Task: estimate the DFT-r2SCAN result for the (130) CsLaCdTe₃ surface in Cmcm.
Answer: surface energy 0.26 J/m2

Q: What does DFT-r2SCAN give for the (321) Zr₂Ga surface in I4/mcm?
A: The surface energy is 1.94 J/m2.

Q: What does DFT-PBEsol give for the (001) surface of Zr3NiO in Cmcm (no spin)?
A: The surface energy is 2.01 J/m2.

Q: What does DFT-r2SCAN give for the (331) Sc₂Ti₂O₇ surface in Fd3̄m (remark: perhaps lowered by a distortion)?
A: The surface energy is 1.00 J/m2.

Q: What does DFT-r2SCAN give for the (0001) CoAl₂F₉ surface in P3̄m1 (remark: may be polar)?
A: The surface energy is 0.88 J/m2.

Q: What does DFT-r2SCAN give for the (001) Y₄Al₄O₁₁ surface in P1 (remark: may be polar)?
A: The surface energy is 1.79 J/m2.

Q: What does r²SCAN+D4 give for the (502̄) C₃N₃Cl₃ surface in C2/c?
A: The surface energy is 0.14 J/m2.

Task: estimate the DFT-r2SCAN result for the (10-1) surface of Fe3Al2Si3 in P-1 (no spin).
Answer: surface energy 2.04 J/m2

Task: estimate the r²SCAN+D4 result for the (112̄0) C₆O₃N₆ surface in P6₃/m.
Answer: surface energy 0.11 J/m2

Q: What does DFT-r2SCAN give for the (210) Ba₂Ti₅O₉ surface in P4/mmm?
A: The surface energy is 1.26 J/m2.

Q: What does DFT-r2SCAN give for the (105) Ti₅ON₄ surface in Immm?
A: The surface energy is 1.38 J/m2.

Task: estimate the DFT-r2SCAN result for the (100) Ti₄As₃ surface in I4̄3d.
Answer: surface energy 1.30 J/m2

Task: estimate the r²SCAN+rVV10 result for the (100) As₄Se₄ surface in P2₁/c.
Answer: surface energy 0.19 J/m2

Task: estimate the DFT-r2SCAN result for the (100) Sc₂Ni₂Sn surface in P4/mbm (non-spin-polarized).
Answer: surface energy 1.54 J/m2

Task: estimate the DFT-r2SCAN result for the (211) surface of Ga2SbAs in I-42d.
Answer: surface energy 0.68 J/m2

Task: estimate the DFT-r2SCAN result for the (301) V₈Cr surface in I4/mmm.
Answer: surface energy 2.49 J/m2